Calculated properties

formula, space group, system, theory, formation energy [eV]
orthorhombic FePt6Ni5, "Cmmm, No. 65", "neutral vacancy on the platinum sublattice (V_Pt) (next to 1 Fe, 7 Ni and 4 Pt), 36-atom host supercell, chemical potentials taken from the elemental phases", r2SCAN meta-GGA, 1.90